formula	space group	functional	remark	formation energy [eV per atom]	experiment
Ge3S5Te	P3m1	HSE06+D3(BJ)	doubtful: it includes the strain energy of another functional's geometry	-0.27	-
trigonal SnZnSe<sub>2</sub>	P3m1, trigonal	r2SCAN	doubtful: it includes the strain energy of another functional's geometry	-0.50	-
tetragonal Hf<sub>2</sub>NbSb	P4/mmm, tetragonal	LDA	doubtful: it includes the strain energy of another functional's geometry	-0.34	-
tetragonal Ti<sub>2</sub>Ru<sub>4</sub>Ni<sub>2</sub>B	I4/mmm, tetragonal	LDA	doubtful: it includes the strain energy of another functional's geometry	-0.40	-
monoclinic NbWMoSe<sub>6</sub>	Cm, monoclinic	rev-vdW-DF2	doubtful: it includes the strain energy of another functional's geometry	-0.67	-
tetragonal SeO<sub>2</sub> (selenium dioxide)	I4<sub>1</sub>/amd, tetragonal	RPA@r²SCAN	doubtful: it includes the strain energy of another functional's geometry	-0.11	SeO2 (tetragonal, P42/mbc): formation enthalpy -0.7787 eV/atom (298.15 K)
tetragonal UCo<sub>2</sub>Ni<sub>2</sub>In	P-4m2, tetragonal	HSE06	doubtful: it includes the strain energy of another functional's geometry	0.10	-
rhombohedral Ru<sub>6</sub>Al	R-3, rhombohedral	r2SCAN	-	0.21	-
CdSnSTe	I-4m2	HSE06	doubtful: it includes the strain energy of another functional's geometry	-0.33	-
tetragonal YRh<sub>2</sub>AlGe	P4/nmm, tetragonal	PBEsol	-	-0.93	-
trigonal Pd<sub>2</sub>PTe<sub>3</sub>	P-3m1, trigonal	rVV10	doubtful: it includes the strain energy of another functional's geometry	-0.10	-
InGa5P3As3	Pmm2	HSE06	doubtful: it includes the strain energy of another functional's geometry	-0.45	-
Zn2HgN6F6	C2/m	vdW-DF-C09	-	-1.34	-
orthorhombic Hf<sub>3</sub>Sn	Cmcm, orthorhombic	r2SCAN	-	-0.25	-
CoIrGeSi3	R3m	LDA	doubtful: it includes the strain energy of another functional's geometry	-0.42	-
cubic Sr<sub>2</sub>Au<sub>6</sub>Sn	Fm-3m, cubic	HSE06	doubtful: it includes the strain energy of another functional's geometry	-0.49	-
monoclinic In<sub>5</sub>AlP<sub>4</sub>Sb<sub>2</sub>	Cm, monoclinic	r2SCAN	-	-0.31	-
hexagonal PdCu<sub>6</sub>Ge	P-6m2, hexagonal	SevenNet-l3i5 (machine-learned potential)	-	-0.04	-
monoclinic K<sub>3</sub>Ag<sub>2</sub>AuAs<sub>2</sub>	P2/c, monoclinic	HSE06	-	-0.47	-
tetragonal ordered AlP<sub>0.2</sub>Sb<sub>0.8</sub>	I-4, tetragonal	r2SCAN	-	-0.33	-
cubic KGa<sub>6</sub>	Pm-3m, cubic	SevenNet-l3i5 (machine-learned potential)	-	0.07	-
orthorhombic Mg<sub>3</sub>InSn<sub>4</sub>	Pmmm, orthorhombic	r2SCAN	-	-0.02	-
tetragonal ScMnFe<sub>2</sub>C	P4/mmm, tetragonal	PET-OMat-S (machine-learned potential)	-	-0.19	-
orthorhombic HgZn<sub>4</sub>S<sub>4</sub>Te	Imm2, orthorhombic	HSE06	-	-0.72	-